r²SCAN predicts that neutral H at an interstitial site in Al2 Ga1 P3 [Imm2, orthorhombic] (30-atom cell, μi = μi(pure element)) has a formation energy of 2.07 eV.